Computed values

| compound | space group | system | functional | formation energy [eV] |
|---|---|---|---|---|
| Sr2SnO4 (strontium orthostannate) | Cmce | neutral vacancy on the Sr sublattice (VSr), strontium-rich environment | r2SCAN | 9.33 |